Simulation summary

crystal	symmetry	case	method	remark	result
HfTiV<sub>2</sub>O<sub>8</sub>	Pm	-	GGA-PBE	-	net spin moment 0.17 Bohr magnetons per atom
CaH<sub>4</sub>CdO<sub>4</sub>	P2/m	free-standing 2D crystal, 2 layers	PBE+D3(BJ)	-	cleavage energy E<sub>cl</sub> 0.50 J/m²
Sc<sub>2</sub>YInAl<sub>2</sub>N<sub>6</sub>	P1	-	GGA-PBE	-	mass per unit volume 4.352 g/cc; mean distance to the closest neighbouring atom 1.993 angstrom; unit-cell parameter a 5.203 angstrom; lattice constant b 6.028 angstrom; lattice constant c 6.053 angstrom; average bond length from In to its 4 closest atoms 2.213 angstrom
Li<sub>2</sub>PdH<sub>4</sub>(101)	I4/mmm	14.7 Å film	HSE06	-	ionization potential 6.29 eV
ZrTi<sub>3</sub>O<sub>8</sub>	Cmmm	neutral antisite Zr on the Ti sublattice (site 1 of 2), 48-atom cell	r²SCAN	-	calculated largest gap near E<sub>F</sub> 2.481 eV; calculated gap between the highest occupied and lowest unoccupied levels 2.481 eV
RuPt	Pmn2<sub>1</sub>	-	r²SCAN	-	electronic DOS in a window of about ±0.2 eV centered on the Fermi energy 1.171 states/eV per atom
BaSrZnWO6	F-43m	-	GGA-PBEsol	-	V/N 12.9 Å3/atom
TaNb<sub>3</sub>O<sub>8</sub>	Cmmm	-	MACE-MPA-0 (machine-learned potential)	without LO-TO splitting	highest phonon wavenumber at q = 0 (without LO–TO splitting) 628 cm^-1
RuCoAl	I4mm	-	MACE-MPA-0 (machine-learned potential)	-	ΔE<sub>f</sub> -0.28 eV atom⁻¹
NiAs-type PtSn(11-20)	-	4.1 Å film	GGA-PBEsol	-	electron work function 4.70 eV
Cr<sub>3</sub>TaCN<sub>3</sub>(11-20)	P3m1	4.1 Å film	GGA-PBEsol	doubtful	electronic DOS in a window of about ±0.2 eV centered on the Fermi energy 0.822 states/eV per atom
PbGe(110)	F-43m	9.1 Å film	GGA-PBE	doubtful	electronic DOS in a window of about ±0.2 eV centered on the Fermi energy 0.190 states/eV per atom
Ta2AsP	Pc	-	GGA-PBE	-	V/N 16.8 Å3/atom
TiW<sub>4</sub>Ru<sub>5</sub>	P4/mmm	Ta at the W position (site 1 of 2), 25% Ta	GGA-PBEsol	-	electronic DOS in a window of about ±0.4 eV centered on the Fermi energy 0.879 states/eV per atom
WMoS<sub>2</sub>Te<sub>2</sub>	P-6m2	P at the S position, under -1.6% of biaxial strain in the (0001) plane (on the ordered crystal's own axes), 1 in 8	HSE06	doubtful	calculated largest gap near E<sub>F</sub> 0.688 eV; M<sub>tot</sub> per cell 0.500 μ_B; largest on-site spin moment 0.054 μ_B
WMo<sub>2</sub>Si<sub>6</sub>(001)	C222	19.7 Å film	PW91	-	electron work function 4.23 eV
BiInS<sub>3</sub>(010)	P2<sub>1</sub>/m	3.9 Å film	GGA-PBEsol	-	mean distance to the closest neighbouring atom 2.485 angstrom; film thickness (nucleus to nucleus) 2.881 angstrom; smallest interatomic separation 2.440 angstrom
BeZnO<sub>2</sub>(110)	I-42d	7.6 Å film	GGA-PBE	-	mean distance to the closest neighbouring atom 1.692 angstrom; film thickness (nucleus to nucleus) 6.429 angstrom; smallest interatomic separation 1.537 angstrom
NiCu<sub>2</sub>(100)	Immm	5.0 Å film	PET-OMat-S (machine-learned potential)	-	γ<sub>surf</sub> 1.96 J/m²
WMoAl<sub>6</sub>	P-1	-	GGA-PBE	-	electronic DOS in a window of about ±0.4 eV centered on the Fermi energy 0.501 states/eV per atom; spin polarization near the Fermi level 8.21 %; largest on-site spin moment 0.422 μ_B
InAlO3	R3c	(11-20) surface, 10.3 Å film	GGA-PBE	doubtful: it includes the strain energy of another functional's geometry	γ<sub>surf</sub> 1.24 J/m²
Heusler MnRh<sub>2</sub>Ge(110)	Fm-3m	8.5 Å film	PW91	-	electron work function 4.48 eV
Ge<sub>2</sub>SiC	Pmm2	Al at the C position, 1 in 8	GGA-PBEsol	-	electronic DOS in a window of about ±0.4 eV centered on the Fermi energy 0.187 states/eV per atom
Th	Fm-3m	-	GGA-PBEsol	-	electronic DOS in a window of about ±0.4 eV centered on the Fermi energy 1.320 states/eV per atom